Compound, Symmetry, System, Theory, Remark, Result
"near-interface Ga vacancy, SiO2 on the polar faces of GaN", -, "3.3 Å into the GaN from interface 1, the Ga face, (0001), of GaN against SiO2, at a site bonded to 4 N", r²SCAN, one site in one model; shallow levels aren't counted; the defect moves or rebonds away from this site, stable charge with the Fermi level at the VBM of GaN 3 e; stable charge with the Fermi level at the CBM of GaN -3 e
"shorted parallel-plate capacitor made of (0001)-oriented WZ Al0.67Sc0.33N and (111)-oriented, titanium-terminated TiN electrodes", -, "8 cation planes thick, ordered alloy with zigzag chains of the rarer cation, rock-salt TiN strained to fit the film, abrupt single-domain model, with Mo in place of the metal of the electrode's first plane at its top interface, polarized away from the top interface, at the interface that the polarization points away from", r²SCAN+rVV10, not checked against measurements; the electrode is strained by up to 5.6%; an electrode reconstructed, areal density of contacts from the film's N to the electrode's Mo 25.3 per nm²; shortest length of contacts from the film's N to the electrode's Mo 2.27 Å; mean length of contacts from the film's N to the electrode's Mo 2.34 Å; areal density of contacts from the film's Al to the electrode's Mo 14.5 per nm²; shortest length of contacts from the film's Al to the electrode's Mo 2.64 Å; mean length of contacts from the film's Al to the electrode's Mo 2.86 Å
polar o-phase (Pca21) Hf0.5Zr0.5O2 (111) layer between two grounded Ir (111) contacts, -, "6 cation planes thick, ordered alloy, fcc Ir strained to fit the film, abrupt single-domain model, polarization counted from cubic fluorite, with 1/2 H added for each outermost cation at its top interface, polarized toward the top interface", PBEsol with a finer k-mesh on r²SCAN+rVV10 geometries, the same calculation in HSE06 missed its lab check, electron barrier (interface that the polarization points away from) 1.81 eV; electron barrier (interface that the polarization points toward) 1.72 eV; hole barrier (interface that the polarization points away from) 2.22 eV; hole barrier (interface that the polarization points toward) 2.32 eV
"thermal ALD of CoSi2 on Si-terminated CoSi2(111) from CoCp(CO)2, then SiCl4, then H2", -, "doses: 10 Pa for 2 s then 100 Pa for 10 s then 100 Pa for 10 s, with 5 s purges", a mean-field microkinetic model on r²SCAN+rVV10//rev-vdW-DF2 (worse than guessing on published processes), "this model missed its lab check; growth from the precursor alone may be false; the model has no sink for the precursor's carbon, so any that stays limits growth; self-limited growth, off the film's composition, with solid C favoured", net Co growth per cycle (400 °C) 0.83 atoms/nm²
MgO, -, "palladium replacing magnesium (Pd_{Mg}), charge +1, spin 1/2, about D4h symmetry", DD-PBE0 on HSE06 geometries, -, net spin on all the Mg atoms 0.01 electrons; net spin on all the O atoms 0.36 electrons; net spin on all the Pd atoms 0.63 electrons
IrAl, Pm-3m, "randomly placed Ti atoms on Al sites, 6.1 per 100 lattice sites, or 12% of the Al sites", PBEsol, "a cell changed shape, which a film might not allow", shortest distance from Ti to the nearest Ti 2.94 Å; shortest distance from Ti to the nearest Al 2.87 Å; shortest distance from Ti to the nearest Ir 2.57 Å; shortest distance from Al to the nearest Al 2.88 Å; shortest distance from Al to the nearest Ir 2.56 Å; shortest distance from Ir to the nearest Ir 2.90 Å
α-Al2O3, "R-3c, No. 167", "hafnium–nitrogen defect pair (Hf_{Al}–N_{O}), in its lowest form at each charge", HSE06, the supercell may bias an open shell's anisotropy; not checked against measurements, transition level above the valence band top at a hydrostatic volume change of -1.5% (+1/0) 2.149 eV; transition level above the valence band top at a hydrostatic volume change of +1.5% (+1/0) 2.148 eV; transition level above the valence band top at -2% biaxial strain in the (001) plane (+1/0) 2.113 eV; transition level above the valence band top at +2% biaxial strain in the (001) plane (+1/0) 1.990 eV; transition level above the valence band top at -1% strain under uniaxial stress along [100] in the most favourable orientation (+1/0) 2.141 eV; transition level above the valence band top at +1% strain under uniaxial stress along [100] in the most favourable orientation (+1/0) 2.133 eV
"Sr-Hf co-doped h-BN-like AlN (8.33% Sr, 8.33% Hf of cation sites), constrained to be planar", -, "stress-free, one quasi-random Al40Sr4Hf4N48 cell", r²SCAN+rVV10, -, effective coordination number of N 4.0; mean bond length of N 1.969 Å
GaAs(110) slab with a single H adsorbed on every top-layer As and a single OH on every top-layer Ga, -, "gain peak (mostly the O-H stretch of hydrogen-bonded OH bonded to Ga) in the infrared difference spectrum (after less before, reacting groups only, field normal to the surface, 20 cm-1 line width) of the step O-H* + MoO2Cl2 → O-MoO2Cl* + HCl, 1.4 nm² cell", r²SCAN+rVV10, not checked against measurements; the product may have lower forms, "infrared intensity gained (per cell, as that of one line of the same height) 59 km/mol"
clean AlN(10-10) slab, -, "reaction C3H8(g) → CH(CH3)2* + H* (dissociative adsorption; CH(CH3)2 goes to the Al atom and H to the N atom) at two top atoms that face each other across a trough (bare Al and bare N), 1.23 nm² cell", r²SCAN+rVV10, -, length of the new C-Al bond in the product 2.01 Å; length of the new H-N bond in the product 1.02 Å
α-quartz GeO2, "P3121, No. 152", "hafnium–phosphorus defect pair (Hf_{Ge}–P_{Ge}), charge +1, C1 symmetry, local vibrational mode: the 9th highest of 9, in a phonon gap", r²SCAN, -, "share of the mode's kinetic energy (on the defect's P) 0.16; share of the mode's kinetic energy (on an O 1.52 Å from the defect's P) 0.16; share of the mode's kinetic energy (on an O 1.53 Å from the defect's P) 0.16; share of the mode's kinetic energy (on an O 1.55 Å from the defect's P, the higher in share of 2 such) 0.12; share of the mode's kinetic energy (on a nearby Ge, the higher in share of 2 such) 0.10; share of the mode's kinetic energy (on a nearby Ge, the lower in share of 2 such) 0.08"
short-circuited TaN(111)/Pca2_1-Hf0.5Zr0.5O2(001)/TaN(111) heterostructure with each electrode terminated by its Ta plane, -, "8 cation planes thick, ordered alloy, rock-salt TaN strained to fit the film, abrupt single-domain model, polarization counted from cubic fluorite, with 1/2 O added and 1/2 H added for each outermost cation at its top interface", r²SCAN+rVV10, not checked against measurements; an electrode reconstructed, difference between the polarities in the two interfaces' mean electron barrier (polarized up minus down) 0.12 eV; energy difference between the polarities (polarized up minus down) 0.11 J/m²; voltage on the top electrode that makes both polarities equally stable (to first order) -0.09 V
wurtzite BeO, "P63mc, No. 186", gadolinium replacing beryllium (Gd_{Be}), r²SCAN, -, "distance from the Gd atom to its nearest neighbour, O (charge +1) 2.06 Å; displacement of the Gd atom from the lattice site (charge +1) 0.02 Å; distance from the Gd atom to its nearest neighbour, O (charge 0) 2.10 Å; displacement of the Gd atom from the lattice site (charge 0) 0.12 Å; distance from the Gd atom to its nearest neighbour, O (charge -1) 2.07 Å; displacement of the Gd atom from the lattice site (charge -1) 0.28 Å"
reaction Ru(acac)3* → Ru(acac)2* + acac* on Al-terminated RuAl(100) precovered with 4.3 C2H5 per nm², -, "1.61 nm² cell, acac: acetylacetonate", optB88-vdW//rev-vdW-DF2, "the same calculation in rev-vdW-DF2 missed its lab check on clean surfaces' barriers; a lower path may have been missed; only an estimate, as no saddle converged", activation barrier from the adsorbed reactant 1.89 eV; energy of the transition state relative to the gas-phase reactant 0.59 eV
single N atom inserted into amorphous Ta50Si20N30, -, "in one cell, at the highest saddle of the easiest endless path, with nearby atoms Si 1.76, Ta 2.04, Ta 2.13 Å away, without zero-point energy", RPBE on rescaled r²SCAN geometries, "not checked against measurements; exchange with the host's own atoms wasn't searched, and may be easier; for H in metallic glasses such barriers are mostly above the measured ones; a learned potential made the glass", "activation energy of permeation (per atom, from N2 gas) 1.04 eV; activation energy of diffusion 1.64 eV"
α-cristobalite SiO2(101) surface with 4.9 single silanol groups per nm², -, "band of the torsion of OH bonded to Si (one mode per cell) at the reacting site before the step Hf-O-H* + InMe3 → Hf-O-InMe2* + CH4 (earlier: HfCl4 binds at O-H and loses Cl as HCl, then H2O replaces the grafted group's Cl with OH, releasing HCl (three times)), 1.6 nm² cell", rev-vdW-DF2, not checked against measurements, "infrared intensity (per cell, field normal to the surface) 25 km/mol"